DFT results

Calculations on a shorted capacitor of tetragonal (P4mm) KNbO3 (001) between Ni-ended NiAl(001) electrodes (17 cation planes thick, ending in KO, CsCl-type NiAl strained to fit the film, abrupt single-domain model) with PBEsol with a finer k-mesh on r2SCAN+rVV10 geometries (remark: the same calculation in HSE06 missed its lab check; a band edge is near the Fermi level in r2SCAN+rVV10, so carriers may spill into the film) yield a Schottky barrier for electrons ΦBn (P away from the contact) of 0.65 eV, an electron barrier Φe at the interface with positive bound polarization charge of -0.02 eV, an EF − EV at the interface that the polarisation points away from of 0.90 eV and a p-type SBH (polarization into the interface) of 1.56 eV.

With TASK on r2SCAN+rVV10 geometries, we obtain for an orthorhombic (Pca2_1) Hf0.5Zr0.5O2(001) ferroelectric capacitor with Mo-terminated MoN(0001) electrodes at zero bias (monodomain ordered-alloy ferroelectric 8 cation layers thick, NiAs-type MoN constrained to its in-plane lattice, abrupt interfaces, polarization with respect to Fm-3m fluorite) (remark: the same calculation in HSE06 missed its lab check; the electrode is strained by up to 8.1%) a Schottky barrier for electrons ΦBn (P away from the contact) of 1.66 eV, an electron barrier Φe at the interface with positive bound polarization charge of 2.47 eV, an EF − EV at the interface that the polarisation points away from of 3.69 eV and a p-type SBH (polarization into the interface) of 2.88 eV.

With HSE06 band edges on the r2SCAN+rVV10 line-up, we obtain for a short-circuited thin-film capacitor of (001)-oriented P4mm PbTiO3 contacted by the RuO2 planes of two SrRuO3(001) electrodes (17 cation planes thick, ending in PbO, cubic perovskite SrRuO3 strained to fit the film, abrupt single-domain model, with Ba in place of all the outermost cations at its top interface, polarized toward the top interface) (remark: this method missed its lab check; carriers spilled into the film in r2SCAN+rVV10, so barriers and fields reflect a pinned band edge, not the interface) a Schottky barrier for electrons ΦBn (P away from the contact) of 1.63 eV, an electron barrier Φe at the interface with positive bound polarization charge of 0.21 eV, an EF − EV at the interface that the polarisation points away from of 1.20 eV and a p-type SBH (polarization into the interface) of 2.62 eV.

Calculations on a wurtzite Al0.67Sc0.33N(0001) film sandwiched between two Pt(111) electrodes under short-circuit boundary conditions (8 cation planes thick, ordered alloy with zigzag chains of the rarer cation, fcc Pt strained to fit the film, abrupt single-domain model, with 1/3 N added for each outermost cation at its top interface, polarized away from the top interface) with r2SCAN+rVV10 (remark: the same calculation in HSE06 missed its lab check) yield a Schottky barrier for electrons ΦBn (P away from the contact) of 2.27 eV, an electron barrier Φe at the interface with positive bound polarization charge of 2.13 eV, an EF − EV at the interface that the polarisation points away from of 1.02 eV and a p-type SBH (polarization into the interface) of 1.15 eV.

With spin-polarized r2SCAN+rVV10 on geometries relaxed without spin, we obtain for a shorted capacitor of polar (Pca21) HfO2 (001) between Pd(111) electrodes (8 cation planes thick, fcc Pd strained to fit the film, abrupt single-domain model, polarization counted from cubic fluorite) (remark: the same calculation in HSE06 missed its lab check; the electrode is strained by up to 5.3%; an electrode reconstructed) a Schottky barrier for electrons ΦBn (P away from the contact) of 2.78 eV, an electron barrier Φe at the interface with positive bound polarization charge of 3.26 eV, an EF − EV at the interface that the polarisation points away from of 2.22 eV and a p-type SBH (polarization into the interface) of 1.74 eV.

Calculations on a short-circuited W(110)/Hf0.5Zr0.5O2(001)/W(110) capacitor with a polar Pca2_1 film (bcc tungsten constrained to the film's in-plane cell, ordered alloy 8 cationic layers thick held at +1% biaxial strain, one domain, sharp interfaces, polarization defined against the cubic fluorite parent) with r2SCAN+rVV10 (remark: the same calculation in HSE06 missed its lab check) yield a Schottky barrier for electrons ΦBn (P away from the contact) of 1.59 eV, an electron barrier Φe at the interface with positive bound polarization charge of 1.90 eV, an EF − EV at the interface that the polarisation points away from of 3.00 eV and a p-type SBH (polarization into the interface) of 2.69 eV.

With r2SCAN+rVV10, we obtain for a short-circuited Ru(0001)/Hf0.5Zr0.5O2(111)/Ru(0001) capacitor with a polar Pca2_1 film (6 cation planes thick, ordered alloy, hcp Ru strained to fit the film, abrupt single-domain model, polarization counted from cubic fluorite, with 1/2 O removed and 1/2 N added for each outermost cation at its top interface, polarized toward the top interface) (remark: the same calculation in HSE06 missed its lab check) a Schottky barrier for electrons ΦBn (P away from the contact) of 1.78 eV, an electron barrier Φe at the interface with positive bound polarization charge of 1.62 eV, an EF − EV at the interface that the polarisation points away from of 2.81 eV and a p-type SBH (polarization into the interface) of 2.97 eV.

With HSE06 band edges on the r2SCAN+rVV10 line-up, we obtain for the short-circuited Pd/KNbO3/Pd heterostructure (tetragonal P4mm film, all layers (001)-oriented) (17 cation planes thick, ending in NbO2, fcc Pd strained to fit the film, abrupt single-domain model) (remark: this method missed its lab check; sensitive to the k-mesh; carriers spilled into the film in r2SCAN+rVV10, so barriers and fields reflect a pinned band edge, not the interface) a Schottky barrier for electrons ΦBn (P away from the contact) of 0.17 eV, an electron barrier Φe at the interface with positive bound polarization charge of -0.22 eV, an EF − EV at the interface that the polarisation points away from of 2.73 eV and a p-type SBH (polarization into the interface) of 3.13 eV.

Calculations on a tetragonal P4mm BaTiO3(001) slab between two Ir-terminated IrAl(001) contacts held at the same potential (16 cation planes thick, ending in TiO2 below and BaO above, CsCl-type IrAl strained to fit the film, abrupt single-domain model, polarized toward the top interface) with PBEsol with a finer k-mesh on r2SCAN+rVV10 geometries (remark: the same calculation in HSE06 missed its lab check; the electrode is strained by up to 6.2%; a band edge may be pinned at the Fermi level) yield a Schottky barrier for electrons ΦBn (P away from the contact) of 0.26 eV, an electron barrier Φe at the interface with positive bound polarization charge of 0.63 eV, an EF − EV at the interface that the polarisation points away from of 1.57 eV and a p-type SBH (polarization into the interface) of 1.21 eV.

With r2SCAN+rVV10, we obtain for a short-circuited Ag(111)/Hf0.5Zr0.5O2(001)/Ag(111) capacitor with a polar Pca2_1 film (8 cation layers thick, ordered alloy, fcc Ag strained to match the film, abrupt interfaces, single domain, polarization relative to cubic fluorite) (remark: the same calculation in HSE06 missed its lab check) a Schottky barrier for electrons ΦBn (P away from the contact) of 1.85 eV, an electron barrier Φe at the interface with positive bound polarization charge of 2.08 eV, an EF − EV at the interface that the polarisation points away from of 2.76 eV and a p-type SBH (polarization into the interface) of 2.53 eV.

Calculations on a shorted capacitor of tetragonal (P4mm) PbTiO3 (001) between TiN(001) electrodes (16 cation planes thick, ending in TiO2 below and PbO above, rock-salt TiN strained to fit the film, abrupt single-domain model, polarized away from the top interface) with PBEsol with a finer k-mesh on r2SCAN+rVV10 geometries (remark: the same calculation in HSE06 missed its lab check; the electrode is strained by up to 8.1%; sensitive to the k-mesh; carriers spilled into the film in r2SCAN+rVV10, so barriers and fields reflect a pinned band edge, not the interface) yield a Schottky barrier for electrons ΦBn (P away from the contact) of -0.02 eV, an electron barrier Φe at the interface with positive bound polarization charge of -0.45 eV, an EF − EV at the interface that the polarisation points away from of 1.66 eV and a p-type SBH (polarization into the interface) of 2.10 eV.

Calculations on the short-circuited Rh/PbTiO3/Rh heterostructure (tetragonal P4mm film, all layers (001)-oriented) (17 cation planes thick, ending in TiO2, fcc Rh strained to fit the film, abrupt single-domain model) with TASK on r2SCAN+rVV10 geometries (remark: the same calculation in HSE06 missed its lab check; carriers spilled into the film in r2SCAN+rVV10, so barriers and fields reflect a pinned band edge, not the interface) yield a Schottky barrier for electrons ΦBn (P away from the contact) of 0.83 eV, an electron barrier Φe at the interface with positive bound polarization charge of -0.38 eV, an EF − EV at the interface that the polarisation points away from of 1.66 eV and a p-type SBH (polarization into the interface) of 2.88 eV.

Calculations on a tetragonal P4mm PbTiO3(001) slab between two Rh-terminated RhAl(001) contacts held at the same potential (tFE = 17 cation layers, PbO-terminated, RhAl (CsCl type) strained to the FE lattice, sharp interfaces, single domain) with PBEsol on r2SCAN+rVV10 geometries (remark: the same calculation in HSE06 missed its lab check; the electrode is strained by up to 7.8%) yield a Schottky barrier for electrons ΦBn (P away from the contact) of 0.76 eV, an electron barrier Φe at the interface with positive bound polarization charge of 0.48 eV, an EF − EV at the interface that the polarisation points away from of 0.93 eV and a p-type SBH (polarization into the interface) of 1.22 eV.

Calculations on a wurtzite AlN(0001) film sandwiched between two Pt(110) electrodes under short-circuit boundary conditions (8 cation layers thick, fcc Pt strained to match the film, abrupt interfaces, single domain) with PBEsol on r2SCAN+rVV10 geometries (remark: the same calculation in HSE06 missed its lab check; an electrode reconstructed) yield a Schottky barrier for electrons ΦBn (P away from the contact) of 3.04 eV, an electron barrier Φe at the interface with positive bound polarization charge of 2.90 eV, an EF − EV at the interface that the polarisation points away from of 1.18 eV and a p-type SBH (polarization into the interface) of 1.31 eV.

Calculations on a wurtzite AlN(0001) film sandwiched between two W(110) electrodes under short-circuit boundary conditions (film: 8 cation layers, single domain, electrodes: BCC W strained to film, interfaces: abrupt) with LDA on r2SCAN+rVV10 geometries (remark: the same calculation in HSE06 missed its lab check) yield a Schottky barrier for electrons ΦBn (P away from the contact) of 1.77 eV, an electron barrier Φe at the interface with positive bound polarization charge of 2.56 eV, an EF − EV at the interface that the polarisation points away from of 2.58 eV and a p-type SBH (polarization into the interface) of 1.78 eV.

Calculations on a shorted capacitor of tetragonal (P4mm) BaTiO3 (001) between RuO2-ended SrRuO3(001) electrodes (21 cation planes thick, ending in BaO, cubic perovskite SrRuO3 strained to fit the film, abrupt single-domain model) with RPBE on r2SCAN+rVV10 geometries (remark: the same calculation in HSE06 missed its lab check; sensitive to spin; a band edge is near the Fermi level in r2SCAN+rVV10, so carriers may spill into the film) yield a Schottky barrier for electrons ΦBn (P away from the contact) of 0.89 eV, an electron barrier Φe at the interface with positive bound polarization charge of 0.11 eV, an EF − EV at the interface that the polarisation points away from of 1.00 eV and a p-type SBH (polarization into the interface) of 1.79 eV.